DFT results

atomic I adsorbed on Ru(0001) precovered with 7.9 Cl per nm², 1.02 nm² cell / rev-vdW-DF2 / Bader charge on the adsorbate (net) -0.06 e / adsorption-induced work function change 0.14 eV / highest-frequency harmonic mode of the adsorbate 134 cm^-1
tetragonal dimolybdenum boride (I4/mcm), r2SCAN lattice parameters and atomic positions / PBEsol + Boltzmann transport with a constant mean free path (remark: the same calculation in r2SCAN missed its lab check; the lattice has imaginary phonons at 295 K in one or more functionals) / ordinary R_H at 295 K (H ∥ a, low-field limit, negative if electron-like) -1.31 ×10⁻¹⁰ m³/C / R_H (ordinary, B → 0, B ∥ c, T = 295 K, negative if electron-like) -0.068 ×10⁻¹⁰ m³/C / 295 K ordinary Hall coeff. (low field, avg. over directions, − for electrons, + for holes) -0.900 ×10⁻¹⁰ m³/C
the gas-phase addition MoO2Cl2 + HCHO → Mo(HCOO)(OH)Cl2 / ωB97X-D3(BJ) / transition-state entropy at 298 K and 1 bar (relative to the separated reactants, triplet path, step 1 of 2) -145.6 J/(mol K) / zero-point contribution to the transition-state enthalpy (relative to the separated reactants, triplet path, step 1 of 2) 4.6 kJ/mol
Y2Au2In (P4/mbm), r2SCAN lattice parameters and atomic positions / r2SCAN with spin–orbit coupling + Boltzmann transport with a constant relaxation time (remark: the same calculation in r2SCAN missed its lab check on Hall coefficients for a constant mean free path; the mean Hall coefficient's sign depends on the scattering that is assumed; so anisotropic that a polycrystal's value can lie far from the mean) / ordinary R_H at 295 K (H ∥ a, low-field limit, negative if electron-like) -0.908 ×10⁻¹⁰ m³/C / R_H (ordinary, B → 0, B ∥ c, T = 295 K, negative if electron-like) -6.47 ×10⁻¹⁰ m³/C / 295 K ordinary Hall coeff. (low field, avg. over directions, − for electrons, + for holes) -2.76 ×10⁻¹⁰ m³/C
gaseous ZnMe(dmp)⁺, doublet, cation of: (3-dimethylaminopropyl)(methyl)zinc / ωB97X-D3(BJ) / Zn partial atomic charge (Hirshfeld) 0.54 e / q_Hirshfeld(CH₃) -0.12 e / Hirshfeld charge on the 3-dimethylaminopropyl ligand 0.58 e / Hirshfeld spin on Zn 0.11 / Hirshfeld spin population of the methyl group 0.07 / Hirshfeld spin population on the 3-dimethylaminopropyl ligand 0.82
ZnO, layered hexagonal, buckling suppressed by constraint, Mg dopant on 75% of cation sites, zero stress, one Mg36Zn12O48 special quasirandom structure (SQS) / HSE06 on r2SCAN+rVV10 geometries (remark: not checked against measurements) / valence band edge relative to the wurtzite VBM, with levels aligned at the anions 0.57 eV / conduction band minimum relative to that of the wurtzite phase, anion-aligned 0.26 eV
gas-phase dissociative ionization e⁻ + ZrCl(OMe) → ZrCl + OCH3⁺ (rearranged) + 2 e⁻ / ωB97M-V//ωB97X-D3(BJ) (remark: not checked against measurements; a ground state's spin is unsure) / thermochemical onset at 0 K 12.35 eV
amorphous SiO2 with 4.1 OH per nm², reaction O-H* + SiH3Cl → O-SiH3* + HCl, 1.45 nm² cell / r2SCAN+rVV10 (remark: this method missed its lab check on barriers; one patch of a glass that a learned potential made; the reference surface relaxed to a lower form; the slab has a lower form) / ΔE‡ relative to the separated reactants 0.40 eV
Lu/Nb-codoped HfO2 in the antipolar Pbca phase, 3.12 cation% Lu and 3.12 cation% Nb, zero stress, one Hf30LuNbO64 special quasirandom structure (SQS) / r2SCAN+rVV10 / effective coordination number of Lu 6.9 / mean bond length around Lu 2.228 Å / effective coordination number of Hf 6.8 / mean bond length around Hf 2.133 Å / effective coordination number of Nb 6.6 / mean bond length around Nb 2.050 Å
amorphous Al2O3 with 7.2×10¹⁴ OH/cm², reaction O-[C2H6ClSi]* + MoCl5 → O-MoCl4* + [C2H6ClSi]Cl at a full inhibitor layer of dichlorodimethylsilane (bound by SiMe2Cl2 + H* → SiC2H6Cl* + HCl; 3.6 per nm²), less one molecule per cell,, simulation cell cross-section 1.11 nm² / HSE06-D3(BJ)//r2SCAN+rVV10 (remark: not checked against measurements; one patch of a glass that a learned potential made; the separated products may be too high; the slab has a lower form) / ΔE, separated reactants → separated products -0.75 eV
clean Ir(111), surface Ir atom (bonded to 9 Ir, and to Cl and Zr of the adsorbate; 0.1 Å above the adsorbate-free surface's top heavy atom) beside intact adsorbed ZrCl4, adsorbed at an areal density of 0.98/nm² / r2SCAN+rVV10 / lower end of the Ir–Ir bond-length range 2.68 Å / max. Ir-Ir bond distance 2.84 Å / Ir–Cl bond length to the adsorbate 2.45 Å / Ir–Zr bond length to the adsorbate 3.06 Å
free-standing (110) slab of cubic (Fm-3m) ZrO2 with 8 cation layers, H2O coverage of 3 per 36 Å² on each side / LDA on r2SCAN+rVV10 geometries (remark: not checked against measurements) / energy of the parent bulk crystal relative to the bulk monoclinic (P21/c) phase 94.9 meV per cation
clean Mo(110), Mo(CO)6 adsorbed on a full inhibitor layer of hexafluoroacetylacetone (enol) (bound by Hhfac → C5HO2F6* + ½ H2; 2.6 per nm²), supercell area 1.54 nm², p_gas = 10 Pa / transition-state theory on r2SCAN+rVV10 (remark: not checked against measurements; with estimated vibrations) / log10(equilibrium coverage) of the molecularly adsorbed species at 250 °C, as a fraction of sites and with reactions neglected -8.7
the gas-phase dissociation Mo(iPrCp)H2 → MoH2 + iPrCp / r2SCAN-D4//ωB97X-D3(BJ) (remark: not checked against measurements) / ΔE_diss(0 K) 3.21 eV
amorphous 2:2:1 indium-gallium-zinc oxide, O atom (bonded to 3 In and 1 Ga; 3.86 Å from the defect) at interstitial H (charge -1; as a hydroxyl; nearest metals Ga at 2.4 Å, In at 2.6 Å, In at 2.7 Å, In at 3.2 Å and In at 3.2 Å) / HSE06 on r2SCAN geometries (remark: such values missed their lab check; a learned potential made the glass; metals trap two of the electrons, and in HSE06 such forms are almost never as stable as charge +1; includes a lasting rearrangement of the glass) / ¹⁷O QCC (C_Q) 2.96 MHz
SnF4(001), reaction Sn(acac)2* + F* + Sn(acac)2(g) → Sn(acac)3* + SnF(acac)(g) at a top Sn atom (originally bonded to 6 F), 1.65 nm² cell / r2SCAN+rVV10 (remark: not checked against measurements; a state may be metastable; crowded by its periodic images) / ΔE_uptake of the ligand 0.41 eV
SnS-type GeSe monolayer, at -2% strain along the zigzag axis with the other axis held, in a form with no polar shift, on the polar form's lattice / HSE06 on r2SCAN+rVV10 geometries (remark: not checked against measurements) / energy measured from that of the polar phase 531.43 meV per 4-atom cell
β-Ga2O3 (C2/m), Be on Ga's site next to S on O's site, charge +3, at a 6-fold site of Ga and a 4-fold site of O, C1 but nearly Cs symmetry / r2SCAN meta-GGA (remark: the structure may be metastable in r2SCAN) / mean separation of the defect's sulfur atom from 2 neighbouring oxygen atoms 1.579 Å / shortest Be–O bond length at the defect 1.578 Å / total magnetic moment (spin contribution) 0 Bohr magnetons
β-Si3N4(0001) with 6.0 × 10¹⁴ cm⁻² OH and 6.0 × 10¹⁴ cm⁻² NH, reaction O-H* + MoCl5 → O-MoCl4* + HCl at a full inhibitor layer of (dimethylamino)trimethylsilane (bound by SiMe3(NMe2) + H* → SiC3H9* + C2H7N; 2.0 per nm²), less one molecule per cell,, simulation cell cross-section 1.50 nm² / optB88-vdW//r2SCAN+rVV10 (remark: not checked against measurements; the slab has a lower form) / reaction energy before product desorption, relative to the separated reactants -1.04 eV / ΔE, separated reactants → separated products -0.80 eV
single Mo adatom on Co(0001) with Zr in a quarter of its top layer / RPBE (remark: functionals disagree on its spin; the added element's arrangement is assumed) / ΔE for adatom–surface atom exchange 0.052 eV
gas-phase reaction TiCl4 + H2O → TiCl3(OH) + HCl / ωB97M(2)//PBE0-D3(BJ) (remark: not checked against measurements) / ΔH_298K for the reaction 12.1 kJ mol⁻¹
HF + Si(NH2)3(NHSiH3) → SiH3(NH2) + SiF(NH2)3 (in water), un-ionized molecules at 1 M in pure water, without explicit solvation / r2SCAN-D4/SMD//B3LYP-D4 (remark: checked against only a few measurements; the continuum hydrates HF too weakly) / Gibbs free energy of reaction at 25 °C -89.2 kJ mol⁻¹
Rh2Si(102) (Pnma), outer planes as cut: Rh/Rh/Rh/Rh at depths of 0.0/0.2/0.3/0.5 Å, axes: 5.5 × 3.9 × 7.4 Å / rev-vdW-DF2 (remark: not checked against measurements) / γ_surf (at mid-range chemical potentials) 2.76 J/m2 / γ_surf (Si-poor limit) 2.61 J/m2 / γ_surf (Si-rich limit) 2.91 J/m2
sinoite (disilicon dinitride oxide), substitutional Pb on the Si site / r2SCAN meta-GGA / unpaired electron count at charge +1 1 / unpaired electron count at charge 0 0.0 / unpaired electron count at charge -2 0.0 / unpaired electron count at charge -4 0.0